[r²SCAN] AuAg3Sr4P2Sb2 (space group Imm2): V/N = 26 Å³/atom
[HSE06+D3(BJ)] Pt3Te4Se2 (space group R3): V/N = 22 Å³/atom
[r2SCAN+rVV10] NiS6F2 (space group C2/m): V/N = 19 Å³/atom
[PBEsol] ZnPtSc (space group P-62m): V/N = 17 Å³/atom
[PBEsol] AlGa2InO6 (space group R-3): V/N = 11 Å³/atom
[PBEsol] GaIn2Te3 (space group P-3m1): V/N = 28 Å³/atom
[vdW-DF-cx] AuNbTi (space group P-3m1): V/N = 17 Å³/atom
[PET-OMat-S (machine-learned potential)] Ag2MgSrSi2 (space group P-3m1): V/N = 21 Å³/atom